Compound; Space group; Functional; Remark; Negative of the reaction energy with ice [eV per molecule]
ZrU3N4S2; P-3m1, #164; r²SCAN; the crystal is unstable; 1.15
PtUAs; P63/mmc, #194; r²SCAN; -; 1.81